Simulation summary

Task: estimate the DFT (r2SCAN) result for hexagonal PuH3 (space group P63/mmc).
Answer: atomic volume 10.2 Å3/atom